Calculated properties

* orthorhombic Sb2S3, phosphorus incorporated on the antimony sublattice (PSb), 4c Wyckoff site, 6 S neighbors, mean distance 2.84 Å: HSE06 (remark: a lower state may be missing; a charge may not be stable) lowest stable charge -2 e
* zinc-blende ZnS, iron interstitial (Fe_i): DD-RSH-CAM (remark: a lower state may be missing; a further charge may be stable; this method missed its lab check) lowest stable charge 0.00 e
* zircon-type HfSiO4, gadolinium incorporated on the hafnium sublattice (GdHf): DD-RSH-CAM (remark: a lower state may be missing; a further charge may be stable; this method missed its lab check) lowest stable charge -1 e
* trigonal YOF, calcium incorporated on the yttrium sublattice (CaY): HSE06 (remark: a further charge may be stable; not checked against measurements) lowest stable charge -1 e
* TiZrPb2O6 (R3m, no. 160), rhodium incorporated on the titanium sublattice (RhTi): HSE06 (remark: a further charge may be stable; the carriers may be the host's own; a charge may not be stable) lowest stable charge -3 e
* Si2CN4 (Aea2), interstitial Cr: HSE06 (remark: a lower state may be missing; a charge may not be stable; a further charge may be stable; the carriers may be the host's own; this method missed its lab check) lowest stable charge -4 e
* AlGaSb2 (P-4m2, no. 115), arsenic incorporated on the aluminum sublattice (AsAl), alloy with an ordered atomic arrangement: r2SCAN+rVV10 with HSE06 band edges lowest stable charge 0.00 e
* cristobalite-like GeSe2 (I-42d, no. 122), manganese interstitial (Mn_i): r2SCAN+rVV10 with HSE06 band edges (remark: a lower state may be missing; a charge may not be stable; a further charge may be stable) lowest stable charge -3 e